Simulation summary

r²SCAN predicts that a threefold-coordinated Ga atom with one dangling bond and three N neighbours, near the interface between SiO2 and the polar faces of GaN (0.7 Å into the GaN from interface 1, the Ga face, (0001), of GaN against SiO2, total charge 0, reaction: among the atoms of Ga-H + HCl, a step that breaks Ga-H and O-H and forms Ga-Cl and H-H) (remark: one path at one site in one model; a more direct path may be much lower; not checked against measurements) has a transition state (TS) energy with the non-interacting neutral passivated defect and HCl gas molecule as the reference of -0.02 eV.
HISS gives a Si3≡Si• dangling bond near the HfO2/Si(001) interface (0.7 Å into the Si from interface 2, the lower (001) face of Si against HfO2, total charge 0, reaction: among the atoms of Si-H + HCl, a step that breaks Si-H, O-H and Hf-Cl and forms Si-Cl, Hf-Cl, Hf-H and H-H) (remark: one path at one site in one model; a more direct path may be much lower; not checked against measurements) a transition state (TS) energy with the non-interacting neutral passivated defect and HCl gas molecule as the reference of 1.51 eV.